Q: What does r²SCAN give for SrCu2AlSi (Imm2, orthorhombic)?
A: The average volume of strontium atoms by Bader partitioning is 17.7 Å³, the average volume of copper atoms by Bader partitioning is 18.7 Å³, the average volume of aluminum atoms by Bader partitioning is 10.9 Å³ and the average volume of silicon atoms by Bader partitioning is 25.1 Å³.

Task: estimate the r²SCAN result for Sr2PdAu3As4 (P-4m2, tetragonal).
Answer: average volume of strontium atoms by Bader partitioning 19.0 Å³, average volume of palladium atoms by Bader partitioning 20.7 Å³, average volume of gold atoms by Bader partitioning 24.1 Å³ and average volume of arsenic atoms by Bader partitioning 21.4 Å³

Task: estimate the r²SCAN result for BaAuSi (P213).
Answer: average volume of barium atoms by Bader partitioning 27.7 Å³, average volume of gold atoms by Bader partitioning 30.6 Å³ and average volume of silicon atoms by Bader partitioning 21.1 Å³

Task: estimate the r²SCAN result for La12Ga6C (R-3).
Answer: average volume of lanthanum atoms by Bader partitioning 29.7 Å³, average volume of gallium atoms by Bader partitioning 35.4 Å³ and average volume of carbon atoms by Bader partitioning 17.1 Å³

Task: estimate the r²SCAN result for LaRuGa2 (P2_1/m, monoclinic).
Answer: average volume of lanthanum atoms by Bader partitioning 21.2 Å³, average volume of ruthenium atoms by Bader partitioning 20.7 Å³ and average volume of gallium atoms by Bader partitioning 18.0 Å³

Task: estimate the r2SCAN+rVV10 result for Fr5PdO2Se (P4/mmm, tetragonal).
Answer: average volume of francium atoms by Bader partitioning 42.2 Å³, average volume of palladium atoms by Bader partitioning 34.9 Å³, average volume of oxygen atoms by Bader partitioning 15.3 Å³ and average volume of selenium atoms by Bader partitioning 52.5 Å³

Task: estimate the r²SCAN result for Sr3Al2Si2 (Immm, orthorhombic).
Answer: average volume of strontium atoms by Bader partitioning 21.7 Å³, average volume of aluminum atoms by Bader partitioning 20.9 Å³ and average volume of silicon atoms by Bader partitioning 44.4 Å³

Q: What does r²SCAN give for Sc3Rh2Sn (P4/mmm, tetragonal)?
A: The average volume of scandium atoms by Bader partitioning is 11.1 Å³, the average volume of rhodium atoms by Bader partitioning is 24.1 Å³ and the average volume of tin atoms by Bader partitioning is 30.6 Å³.

Task: estimate the r2SCAN+rVV10 result for LiAgRuBr6 (P-31c, trigonal).
Answer: average volume of lithium atoms by Bader partitioning 3.6 Å³, average volume of silver atoms by Bader partitioning 19.3 Å³, average volume of ruthenium atoms by Bader partitioning 14.2 Å³ and average volume of bromine atoms by Bader partitioning 31.1 Å³

Q: What does r2SCAN+rVV10 give for BaBi2Sb (C2/m)?
A: The average volume of barium atoms by Bader partitioning is 29.0 Å³, the average volume of bismuth atoms by Bader partitioning is 37.1 Å³ and the average volume of antimony atoms by Bader partitioning is 36.6 Å³.

Q: What does r2SCAN+U give for AcNiRuO6 (P312, trigonal)?
A: The average volume of nickel atoms by Bader partitioning is 6.7 Å³, the average volume of actinium atoms by Bader partitioning is 22.2 Å³, the average volume of ruthenium atoms by Bader partitioning is 9.9 Å³ and the average volume of oxygen atoms by Bader partitioning is 13.3 Å³.

Task: estimate the r²SCAN result for Pd3Pt2Ga2 (C2/m, monoclinic).
Answer: average volume of palladium atoms by Bader partitioning 15.1 Å³, average volume of platinum atoms by Bader partitioning 18.7 Å³ and average volume of gallium atoms by Bader partitioning 10.7 Å³

Task: estimate the r2SCAN+rVV10 result for C6H5FN2O4 (Pc, monoclinic).
Answer: average volume of carbon atoms by Bader partitioning 6.7 Å³, average volume of hydrogen atoms by Bader partitioning 4.1 Å³, average volume of oxygen atoms by Bader partitioning 17.4 Å³, average volume of nitrogen atoms by Bader partitioning 11.9 Å³ and average volume of fluorine atoms by Bader partitioning 15.6 Å³

Task: estimate the r²SCAN result for Ba4AgSb3O12 (Im-3m, cubic).
Answer: average volume of silver atoms by Bader partitioning 14.8 Å³, average volume of barium atoms by Bader partitioning 22.4 Å³, average volume of antimony atoms by Bader partitioning 9.3 Å³ and average volume of oxygen atoms by Bader partitioning 13.3 Å³

Task: estimate the r²SCAN result for KAgAlF6 (C2).
Answer: average volume of potassium atoms by Bader partitioning 20.5 Å³, average volume of silver atoms by Bader partitioning 16.3 Å³, average volume of aluminum atoms by Bader partitioning 3.0 Å³ and average volume of fluorine atoms by Bader partitioning 15.9 Å³

Task: estimate the r²SCAN result for YCoCuGe2 (I-4m2, tetragonal).
Answer: average volume of yttrium atoms by Bader partitioning 15.4 Å³, average volume of cobalt atoms by Bader partitioning 14.1 Å³, average volume of copper atoms by Bader partitioning 13.9 Å³ and average volume of germanium atoms by Bader partitioning 19.2 Å³

Q: What does r²SCAN give for Zr2Cr3Ir (Cmcm)?
A: The average volume of zirconium atoms by Bader partitioning is 14.8 Å³, the average volume of chromium atoms by Bader partitioning is 14.5 Å³ and the average volume of iridium atoms by Bader partitioning is 24.7 Å³.

Task: estimate the r²SCAN result for NiRh4Al5 (P4/mmm, tetragonal).
Answer: average volume of nickel atoms by Bader partitioning 17.3 Å³, average volume of rhodium atoms by Bader partitioning 21.5 Å³ and average volume of aluminum atoms by Bader partitioning 5.2 Å³

Q: What does r²SCAN give for La4Cu3Si (Pmm2, orthorhombic)?
A: The average volume of lanthanum atoms by Bader partitioning is 26.9 Å³, the average volume of copper atoms by Bader partitioning is 23.1 Å³ and the average volume of silicon atoms by Bader partitioning is 27.0 Å³.

Task: estimate the r²SCAN result for Ca3AgGa3 (C2/m, monoclinic).
Answer: average volume of calcium atoms by Bader partitioning 15.8 Å³, average volume of silver atoms by Bader partitioning 27.4 Å³ and average volume of gallium atoms by Bader partitioning 32.1 Å³

Q: What does r²SCAN give for Sr2Tc2Si2C (C2/m, monoclinic)?
A: The average volume of strontium atoms by Bader partitioning is 18.9 Å³, the average volume of technetium atoms by Bader partitioning is 20.8 Å³, the average volume of silicon atoms by Bader partitioning is 24.0 Å³ and the average volume of carbon atoms by Bader partitioning is 15.4 Å³.

Q: What does r²SCAN give for MgHfFe4 (F-43m)?
A: The average volume of magnesium atoms by Bader partitioning is 5.6 Å³, the average volume of hafnium atoms by Bader partitioning is 15.6 Å³ and the average volume of iron atoms by Bader partitioning is 16.1 Å³.

Q: What does r²SCAN give for HfTiAsP (P-6m2, hexagonal)?
A: The average volume of hafnium atoms by Bader partitioning is 13.4 Å³, the average volume of titanium atoms by Bader partitioning is 10.1 Å³, the average volume of arsenic atoms by Bader partitioning is 24.5 Å³ and the average volume of phosphorus atoms by Bader partitioning is 22.0 Å³.

Task: estimate the r²SCAN result for Ba4Au3Br (Cmmm, orthorhombic).
Answer: average volume of barium atoms by Bader partitioning 30.6 Å³, average volume of gold atoms by Bader partitioning 46.1 Å³ and average volume of bromine atoms by Bader partitioning 41.9 Å³

Task: estimate the r²SCAN result for Sc6FeAs2 (P-62m).
Answer: average volume of scandium atoms by Bader partitioning 13.4 Å³, average volume of iron atoms by Bader partitioning 35.2 Å³ and average volume of arsenic atoms by Bader partitioning 31.9 Å³

Task: estimate the r2SCAN+rVV10 result for Ag2GaTeSe4 (P1, triclinic).
Answer: average volume of silver atoms by Bader partitioning 21.4 Å³, average volume of gallium atoms by Bader partitioning 14.4 Å³, average volume of tellurium atoms by Bader partitioning 28.9 Å³ and average volume of selenium atoms by Bader partitioning 29.9 Å³

Task: estimate the r2SCAN+rVV10 result for CsAgMnTe3 (P2_1/m, monoclinic).
Answer: average volume of cesium atoms by Bader partitioning 38.0 Å³, average volume of silver atoms by Bader partitioning 21.0 Å³, average volume of manganese atoms by Bader partitioning 12.8 Å³ and average volume of tellurium atoms by Bader partitioning 39.3 Å³

Q: What does r2SCAN+U give for SrFe(PO4)2 (P-1, triclinic)?
A: The average volume of strontium atoms by Bader partitioning is 17.1 Å³, the average volume of iron atoms by Bader partitioning is 7.9 Å³, the average volume of phosphorus atoms by Bader partitioning is 2.8 Å³ and the average volume of oxygen atoms by Bader partitioning is 15.6 Å³.

Q: What does r²SCAN give for VRh5Al4 (P4/mmm)?
A: The average volume of vanadium atoms by Bader partitioning is 10.3 Å³, the average volume of rhodium atoms by Bader partitioning is 20.7 Å³ and the average volume of aluminum atoms by Bader partitioning is 4.9 Å³.

Task: estimate the r2SCAN+rVV10 result for YHBr2 (R3m, rhombohedral).
Answer: average volume of yttrium atoms by Bader partitioning 13.8 Å³, average volume of hydrogen atoms by Bader partitioning 7.7 Å³ and average volume of bromine atoms by Bader partitioning 33.4 Å³

Task: estimate the r²SCAN result for CaMgIn6 (P4/mmm, tetragonal).
Answer: average volume of calcium atoms by Bader partitioning 14.6 Å³, average volume of magnesium atoms by Bader partitioning 8.3 Å³ and average volume of indium atoms by Bader partitioning 29.6 Å³

Task: estimate the r²SCAN result for Sc2TiGa9 (P4/mmm, tetragonal).
Answer: average volume of scandium atoms by Bader partitioning 11.1 Å³, average volume of titanium atoms by Bader partitioning 11.4 Å³ and average volume of gallium atoms by Bader partitioning 18.1 Å³